First-principles data

tetragonal SrRuO3 in I4/mcm, tetragonal, uniaxially strained by +3% along [110]; DFT-r2SCAN; net spin moment 0.41 μ_B/atom; vs measured: unstrained SrRuO3 (GdFeO3-type orthorhombic perovskite, Pnma): saturation moment per atom 0.32 μB (approximate)
cubic CaTiO3 in Pm-3m, cubic, +2% isotropic strain within the (001) plane; DFT-r2SCAN; E_strained − E_unstrained 11.19 meV/atom; mean in-plane stress σ_∥ (positive = tensile) 7.535 GPa
CoPd2Au2Cu in Pm, monoclinic; DFT-PBE; length of lattice vector a 4.917 Å; b-axis lattice constant 2.795 Å; c 6.625 Å; mass density 13.30 g/cc; mean NN distance 2.627 Å; β (conventional cell) 90.50 °
D019 MoRh3; SevenNet-0 (machine-learned potential); enthalpy of formation -0.31 eV per atom
Sc4Y3N7 in C2/m, monoclinic; DFT-r2SCAN; mass density 5.035 g/cc; mean NN distance 2.266 Å; length of lattice vector a 10.97 Å; b-axis lattice constant 3.316 Å; c 9.922 Å; β (conventional cell) 95.44 °
Hf4Ge3Sn in R3m, rhombohedral; SCAN; theoretical energy gap 0.00 eV
HfVSe4 in P-3m1, trigonal, -2% isotropic strain within the (0001) plane; PBE+D3(BJ); mean atomic volume 20.9 Å³/atom
Ca2ZnO2Cl2 in I4/mmm; PBEsol+D3; mean atomic volume 15.6 Å³/atom
PI3 in P6_3, hexagonal; DFT (LDA); m_e* 0.32 m₀
LaLuF6 in P2/m, monoclinic; DFT-PBEsol; compression modulus 77 GPa
ScGa2Y3N6 in Cm, monoclinic; DFT-r2SCAN; average electronic part of the relative permittivity 6.166
Si7Ge in P-43m; GW (G0W0 from PBE); theoretical energy gap 0.91 eV